First-principles data

| Compound | System | Functional | Remark | Activation energy for molecular desorption from the Arrhenius equation at 250 °C [eV] | Decadic logarithm of the molecular desorption rate constant in s⁻¹ at 150 °C | Decadic logarithm of the molecular desorption rate constant in s⁻¹ at 250 °C | Decadic logarithm of the molecular desorption rate constant in s⁻¹ at 350 °C | Decadic logarithm of the molecular desorption rate constant in s⁻¹ at 450 °C |
|---|---|---|---|---|---|---|---|---|
| amorphous Al<sub>2</sub>O<sub>3</sub> surface with an OH density of 7.2 nm⁻² | H2O adsorbed on a full inhibitor layer of (dimethylamino)trimethylsilane (bound by SiMe3(NMe2) + H* → SiC3H9* + C2H7N; 2.7 per nm²), 1.11 nm² cell | transition-state theory on rev-vdW-DF2//r2SCAN+rVV10 | r2SCAN+rVV10 missed its lab check on layers' densities and losses; one patch of a glass that a learned potential made; the slab has a lower form | 0.63 | 9.1 | 10.6 | 11.5 | 12.2 |